First-principles data

Formula	Symmetry	Functional	DOS at the Fermi level (SOC included) [per eV per atom]
Sr5SnSi2	No. 140	DFT-r2SCAN	0.15